DFT results

## a 5-atom Nb cluster on TiN(111), with a full layer of O in the places of the next N, lowest heaped or upright form
r2SCAN+rVV10 results
remark: an idealized termination
shortest Nb-Nb bond length in the cluster: 2.42 Å
d$_{min}$(O_surf): 2.03 Å
net atomic charge summed over the cluster, Bader method: 3.61 e
net spin magnetisation of the cluster by Hirshfeld partitioning: 0.0 Bohr magnetons
adhesion energy of the cluster to the support, without cluster relaxation energy (positive = attractive): 9.84 eV

## cluster of 3 Nb atoms on α-cristobalite SiO$_2$(101) with 4.9 surface F per nm², most stable horizontal arrangement
r2SCAN+rVV10 results
remark: the flat form isn't level
shortest Nb-Nb bond length in the cluster: 2.39 Å
d$_{min}$(F_surf): 2.25 Å
net atomic charge summed over the cluster, Bader method: 1.21 e
net spin magnetisation of the cluster by Hirshfeld partitioning: 0.9 Bohr magnetons
adhesion energy of the cluster to the support, without cluster relaxation energy (positive = attractive): 2.38 eV